Simulation summary

With r²SCAN+U, we obtain for SrFe2O4 (I422, No. 97) a G-modulus of 27 GPa and an elastic modulus (E) of 70 GPa.